Simulation summary

Q: What does PBE+D3 give for B2NP in Amm2 (uniaxially strained by -1.5% along [100])?
A: The strain-induced change in total energy is 3.346 meV atom⁻¹ and the uniaxial tensile stress (negative in compression) is -6.826 GPa.

Task: estimate the r2SCAN+D4 result for Zn2SeTe in P-4m2 (-1.2% equibiaxial strain in (001)).
Answer: strain-induced change in total energy 1.666 meV atom⁻¹ and mean in-plane stress σ∥ (positive = tensile) -0.954 GPa

Q: What does DFT-PBE give for wurtzite boron phosphide in P63mc (+2% equibiaxial strain in (0001))?
A: The strain-induced change in total energy is 12.60 meV atom⁻¹ and the mean in-plane stress σ∥ (positive = tensile) is 8.384 GPa.

Q: What does DFT-PBE give for gallium arsenide (uniaxially strained by +1.5% along [001])?
A: The strain-induced change in total energy is 1.269 meV atom⁻¹, the uniaxial tensile stress (negative in compression) is 1.147 GPa and the directionally averaged hole effective mass (harmonic mean) is 0.051 m₀.
When unstrained GaAs (F-43m) is measured, the hole mass is 0.45 m_e (300 K).

Task: estimate the SevenNet-0 (machine-learned potential) result for B1 hafnium nitride (+3% equibiaxial strain in (001)).
Answer: strain-induced change in total energy 30.58 meV atom⁻¹ and mean in-plane stress σ∥ (positive = tensile) 13.16 GPa

Q: What does GFN1-xTB (tight binding) give for carbon in R-3m (-1% equibiaxial strain in (0001))?
A: The strain-induced change in total energy is 8.264 meV atom⁻¹ and the mean in-plane stress σ∥ (positive = tensile) is -15.59 GPa.

Q: What does PET-OMat-S (machine-learned potential) give for CsCl-type LiAg in Pm-3m (-1% biaxial strain in the (110) plane)?
A: The strain-induced change in total energy is 0.779 meV atom⁻¹ and the mean in-plane stress σ∥ (positive = tensile) is -0.788 GPa.

Task: estimate the DFT-r2SCAN result for CuAu-ordered Ga2PAs in P-4m2 (-3% biaxial strain in the (001) plane, other dimensions held).
Answer: strain-induced change in total energy 24.75 meV atom⁻¹ and mean in-plane stress σ∥ (positive = tensile) -6.509 GPa